Computed values

crystal & system & theory & remark & result \\
\hline
indium zinc oxide (amorphous, 1 In per 3 Zn) & O atom (bonded to 1 In and 3 Zn; 3.35 Å from the defect) at an O vacancy (charge +2; the missing O was bonded to 4 Zn; nearest metals Zn at 2.2 Å, Zn at 2.4 Å, Zn at 2.5 Å, Zn at 2.8 Å and Zn at 3.5 Å) & DFT-r2SCAN & not checked against measurements; a learned potential made the glass; without the cell's charged background, about 0.2 eV higher per unit of positive charge; with the core hole its sign may differ & initial-state O 1s binding-energy shift (relative to its element's mean in the defect-free film) -0.17 eV; initial-state O 1s binding-energy shift (relative to the same atom without the defect) 0.27 eV \\
indium gallium oxide (amorphous, 1 In per 2 Ga) & In atom (neighbours O at 2.05, 2.11, 2.18 and 2.23 Å; H at 1.71 Å; nearest metal Ga at 3.21 Å; 1.71 Å from the defect) at an O vacancy holding one H (charge -1; as H on metal; the missing O was bonded to 2 In and 1 Ga; nearest metals In at 1.6 Å, Ga at 1.8 Å, In at 2.5 Å, Ga at 3.1 Å and Ga at 3.3 Å) & HSE06 on r2SCAN geometries & such values missed their lab check, which had only other elements; a learned potential made the glass; metals trap two of the electrons, and in HSE06 such forms are almost never as stable as charge +1 & quadrupole coupling C_Q of ¹¹⁵In -375 MHz; field-gradient asymmetry η 0.31 \\
antipolar Hf$_{0.5}$Zr$_{0.5}$O$_2$, orthorhombic, SG 61 (Pbca) & clamped to the polar phase's (011) plane at +1% biaxial strain, in its own lowest orientation, one quasi-random Hf16Zr16O64 cell & HSE06 on r2SCAN+rVV10 geometries & not checked against measurements & highest filled level relative to the polar Pca21 film's (aligned at the anions) -0.10 eV; lowest empty level relative to the polar Pca21 film's (aligned at the anions) -0.19 eV \\
hexagonal lanthanum oxide & substitutional Hf on the La site complexed with an O monovacancy, charge 0, spin 1/2, on the O site with 4 La at a mean 2.39 Å, about Cs symmetry, nucleus: La with 7 O at 2.37 to 2.88 Å, 3.75 Å from the atom with the most spin, mean of 2 alike & DD-PBE0 on HSE06 geometries & this charge is never the stable one & net spin on the atom (in its Voronoi cell) 0.038 electrons \\